TiNbAlC [P-3m1], neutral interstitial Al (Al_i), vs. pure elements, 32 atoms/cell by PET-MAD-S 1.6 (machine-learned potential) => defect formation enthalpy ΔH_f 1.52 eV
Sc2Ge2Te5 [P-3m1], neutral Ge on the Sc site (Ge_Sc), vs. pure elements, 36 atoms/cell by PET-OMAD-S (machine-learned potential) (remark: doubtful: it includes the strain energy of another functional's geometry) => defect formation enthalpy ΔH_f 2.61 eV
GeC7 [P-43m], neutral C on the Ge site (C_Ge), 64-atom supercell, Ge-rich conditions by DFT (r2SCAN) (remark: doubtful) => defect formation enthalpy ΔH_f -5.08 eV
GaS, neutral S vacancy defect (Vac_S) in a sheet, 36-atom supercell, S-rich conditions by PET-OMat-S (machine-learned potential) => defect formation enthalpy ΔH_f 2.66 eV
ordered Ge0.25Sn0.75O2 [P2/m], neutral Sn vacancy defect (Vac_Sn) (site 1 of 2), vs. pure elements, 48 atoms/cell by DFT (PBE) (remark: doubtful: it includes the strain energy of another functional's geometry) => defect formation enthalpy ΔH_f 11.92 eV
stannite Cu2CoSnS4, neutral Co on the Cu site (Co_Cu), vs. pure elements, 32 atoms/cell by DFT-LDA (remark: doubtful: it includes the strain energy of another functional's geometry) => defect formation enthalpy ΔH_f 0.02 eV
rutile-type SiO2, neutral Si vacancy defect (Vac_Si), biaxially strained by -3.6% in the (001) plane, supercell of 24 atoms, silicon-rich by DFT (PBE) => defect formation enthalpy ΔH_f 13.44 eV
ordered WSe1.75Te0.25 [Cm], neutral Se vacancy defect (Vac_Se) (site 3 of 7), vs. pure elements, 24 atoms/cell by PBE+D3(BJ) => defect formation enthalpy ΔH_f 3.32 eV
TiCuAl4 [Cmmm], neutral Al vacancy (site 3 of 5), 24-atom cell, from the pure elements by DFT (PBEsol) => defect formation enthalpy ΔH_f 0.78 eV
fluorite-type PtSn2 [Fm-3m], neutral Sn vacancy, 24-atom cell, Sn-rich by DFT (PBE) (remark: doubtful) => defect formation enthalpy ΔH_f 0.78 eV
Pd2Si [P31m], neutral Si vacancy defect (Vac_Si) (site 2 of 2), 27-atom supercell, Si-rich conditions by DFT (r2SCAN) (remark: doubtful: it includes the strain energy of another functional's geometry) => defect formation enthalpy ΔH_f 2.46 eV
ordered BiSbSe0.5Te2.5, neutral Bi vacancy defect (Vac_Bi) in a sheet, vs. pure elements, 20 atoms/cell by DFT (PBEsol) => defect formation enthalpy ΔH_f 1.99 eV
ScNbB2 [Pmn21], neutral Nb vacancy, 32-atom cell, from the pure elements by DFT (PBE) => defect formation enthalpy ΔH_f 4.33 eV
ZrTi2SnTe8 [P2/m], neutral Te on the Ti site (Te_Ti), vs. pure elements, 24 atoms/cell by r2SCAN+rVV10 (remark: doubtful: it includes the strain energy of another functional's geometry) => defect formation enthalpy ΔH_f 3.20 eV
ordered MoSe1.5Te0.5 [P3m1], neutral Se on the Te site (Se_Te), vs. pure elements, 24 atoms/cell by DFT-LDA (remark: doubtful: it includes the strain energy of another functional's geometry) => defect formation enthalpy ΔH_f -0.66 eV
α-NaAlO2, neutral Na on the Al site (Na_Al), 28-atom supercell, +1.2% in-plane biaxial strain, (0001)-oriented in the ordered crystal's frame, pure-element reservoirs by r2SCAN+rVV10 (remark: doubtful: it includes the strain energy of another functional's geometry) => defect formation enthalpy ΔH_f 8.54 eV